- Ba₂Au₄Sn₃Sb in C222, no. 21, substitutional Li on the Au site (Li_Au) (site 1 of 3), 1 in 12: HSE06 substitution energy E_sub -0.05 eV
- Sr2Pt5Ag5 in Pmmm, Al substituting for Pt (next to 5 Ag and 3 Pt), 1 in 10: r2SCAN+rVV10 (remark: doubtful: it includes the strain energy of another functional's geometry) substitution energy E_sub -0.71 eV
- Au₃Ag₇Ga in P3, no. 143, substitutional Cd on the Ag site (Cd_Ag) (next to 7 Ag, 2 Au and 2 Ga), 1 in 21: OFR2 (remark: doubtful: it includes the strain energy of another functional's geometry) substitution energy E_sub -0.10 eV
- LiNbO3-type ZnTiO3 in R3c, In substituting for Zn, 1 in 8: SevenNet-0 (machine-learned potential) substitution energy E_sub 0.27 eV
- HgZn₂O₃ in Fdd2, no. 43, substitutional Ga on the Zn site (Ga_Zn) (site 1 of 3), 1 in 8: LDA (remark: doubtful: it includes the strain energy of another functional's geometry) substitution energy E_sub -1.01 eV
- LaYRu₂Si₂ in P4mm, no. 99, substitutional Zr on the Y site (Zr_Y), 1 in 4: PBEsol substitution energy E_sub 0.45 eV
- Nb3Te4 in P63/m, V substituting for Nb, 1 in 12: HSE06 substitution energy E_sub 0.54 eV
- SrNbNO₂ in Ima2, no. 46, substitutional As on the N site (As_N), 1 in 6: HSE06 (remark: doubtful: it includes the strain energy of another functional's geometry) substitution energy E_sub 3.36 eV
- 1T-PdTe₂, substitutional Sb on the Pd site (Sb_Pd), 1 in 9: rMS-RPBEl (remark: doubtful: it includes the strain energy of another functional's geometry) substitution energy E_sub 1.39 eV
- SnTe₂ in P6₃mc, no. 186, substitutional S on the Te site (S_Te) (site 1 of 2), 1 in 16: LDA (remark: doubtful: it includes the strain energy of another functional's geometry) substitution energy E_sub -0.31 eV
- La₂Zr₂GeO₉ in C2/m, no. 12, substitutional S on the O site (S_O) (site 7 of 7), 1 in 18: LAK (remark: doubtful: it includes the strain energy of another functional's geometry) substitution energy E_sub 3.14 eV
- Zr₃Co₂Ga₄ in P6̄, no. 174, substitutional Ir on the Co site (Ir_Co) (next to 3 Ga and 6 Zr), 1 in 6: PBEsol substitution energy E_sub -0.65 eV
- Ca₂AgIn in Fm3̄m, no. 225, substitutional Pt on the Ag site (Pt_Ag), 1 in 8: r2SCAN+SOC (remark: doubtful: it includes the strain energy of another functional's geometry) substitution energy E_sub -0.80 eV
- CoAl₅ in I4/mcm, no. 140, substitutional Mn on the Co site (Mn_Co), 1 in 4: r2SCAN (remark: doubtful) substitution energy E_sub 1.09 eV
- VPt₃S₄Se₄, substitutional Fe on the Pt site (Fe_Pt) (next to 3 S and 3 Se) in a sheet, 1 in 9: BLYP (remark: doubtful: it includes the strain energy of another functional's geometry) substitution energy E_sub 0.38 eV
- TaRuNiCu in Pmmm, Sc substituting for Ta, 1 in 8: HSE06 (remark: doubtful: it includes the strain energy of another functional's geometry) substitution energy E_sub -0.64 eV
- TiV₂MoN₄ in P3m1, no. 156, substitutional Ta on the Mo site (Ta_Mo), 1 in 4: HSE06 substitution energy E_sub -1.72 eV
- Ag₂Ga₂Se₃Te in C2, no. 5, substitutional S on the Se site (S_Se) (site 1 of 2), 1 in 12: PET-OMat-S (machine-learned potential) substitution energy E_sub -0.07 eV
- ζ′-Au₅Sn, substitutional Zr on the Sn site (Zr_Sn), 1 in 4: TM (remark: doubtful: the cell isn't fully relaxed) substitution energy E_sub -1.18 eV
- Si6CSn4Ge in P1, As substituting for Sn (site 2 of 4), 1 in 12: HSE06 (remark: doubtful: it includes the strain energy of another functional's geometry) substitution energy E_sub 0.45 eV
- Rh₅Pt₇ in C2/m, no. 12, substitutional Al on the Pt site (Al_Pt) (next to 6 Pt and 6 Rh), 1 in 21: OFR2 (remark: doubtful: it includes the strain energy of another functional's geometry) substitution energy E_sub -2.50 eV
- TiCoGe in Pnma, Ga substituting for Ge, 1 in 8: r2SCAN substitution energy E_sub 0.54 eV
- Zr₂TiIr₂In₃ in Amm2, no. 38, substitutional Ta on the Zr site (Ta_Zr), 1 in 6: r2SCAN+D3(BJ) (remark: doubtful) substitution energy E_sub 1.33 eV
- Sn3Ge5SeTe7 in P1, S substituting for Te (site 2 of 7), 1 in 14: PET-OMAD-S (machine-learned potential) substitution energy E_sub -0.20 eV
- CsVP₂S₇ in C2, no. 5, substitutional Sb on the P site (Sb_P), 1 in 6: PBEsol substitution energy E_sub 0.71 eV
- Nb₃WCN₃ in P3m1, no. 156, substitutional B on the N site (B_N) (site 1 of 3), 1 in 12: LDA (remark: doubtful: it includes the strain energy of another functional's geometry) substitution energy E_sub 3.75 eV
- GaP, substitutional Cu on the Ga site (Cu_Ga), 1 in 27: r2SCAN+rVV10 (remark: doubtful) substitution energy E_sub 2.07 eV
- Sc3In3Ga2N8 in C2/m, S substituting for N (site 5 of 5), 1 in 24: optB88-vdW (remark: doubtful: it includes the strain energy of another functional's geometry) substitution energy E_sub 0.96 eV
- α-Cu₂As₂O₇, substitutional Cl on the O site (Cl_O) (site 1 of 4), 1 in 28: HSE06 (remark: not the ground state; doubtful: the run may have ended in a false, metastable or unconverged electronic or spin state) substitution energy E_sub 3.76 eV
- AuCu₄Sn in F4̄3m, no. 216, substitutional Si on the Sn site (Si_Sn), 1 in 4: r2SCAN substitution energy E_sub 0.52 eV
- In4GaAl2P7 in Imm2, S substituting for P (site 3 of 7), 1 in 14: PBEsol substitution energy E_sub 0.25 eV
- Fe₇Co in Pmmm, no. 47, substitutional Al on the Co site (Al_Co), 1 in 4: PBEsol substitution energy E_sub -0.63 eV